CsTiBr3 (C2/m), (010) surface, ending in half a plane of Br over CsTiBr; r2SCAN+U+rVV10; outward relaxation of surface Br atoms relative to the slab center -0.05 Å